Computed values

Mo(110), with half a layer of O in threefold hollows (2×1), Cl atom (bonded to 3 Mo of the surface) of reacted ClF3 (split into Cl (on Mo) and 3 × F (on Mo)), coverage 0.89 per nm²; r2SCAN+rVV10 (remark: other products may be lower); d_min(Cl_ads–Mo_surf): 2.47 Å; longest Cl–Mo bond length to the surface: 2.69 Å; perpendicular height above the outermost heavy atom of the adsorbate-free substrate: 0.9 Å